Calculated properties

RPBE//rev-vdW-DF2 run on the reaction Ni(CH2CHCH2)(Cp)* → Ni(cyclo[CCHCHCHCH])(CH2CHCH2)* + H* on Ni-terminated δ-Ni2Si(100) (axes b < a < c) precovered with 3.8 Cl per nm², 1.05 nm² cell (remark: the layer rearranges into a higher form than its reference, and a lower one may exist; it binds differently on the clean surface) finished: transition-state destabilisation relative to the clean surface, both energies referenced to the gas (positive = less stable) = 1.41 eV
G0W0@ωB97X-D3(BJ)//ωB97X-D3(BJ) run on gaseous In(OEt)3, name: triethoxoindium (remark: not checked against measurements) finished: BE of occupied level 14 (levels counted from the highest, degeneracies grouped) = 23.5 eV, BE of occupied level 15 (levels counted from the highest, degeneracies grouped) = 23.6 eV, BE of occupied level 16 (levels counted from the highest, degeneracies grouped) = 24.9 eV, BE of occupied level 17 (levels counted from the highest, degeneracies grouped) = 24.9 eV, BE of occupied level 18 (levels counted from the highest, degeneracies grouped) = 25.0 eV, BE of occupied level 19 (levels counted from the highest, degeneracies grouped) = 30.0 eV
DFT (r2SCAN) run on A-type lanthana, La-site Sb, μ_tot(q = +2) = 0 μB, μ_tot(q = +1) = 1 μB, q = +1 in a metastable atomic configuration (remark: one charge is never the lowest (negative U); one vibration describes it poorly; from an extrapolated curve; such barriers missed their lab check, and real ones can be far lower) finished: classical activation energy for electron capture at charge +2, from the CC diagram = 0.01 eV, Eb (Marcus), electron capture, q = +2 = 0.01 eV
rev-vdW-DF2 run on atomic P adsorbed on Mo/Si-terminated tetragonal MoSi2(110) (remark: this method missed its lab check) finished: formation energy referenced to gas-phase PH₃ and H₂ = -1.73 eV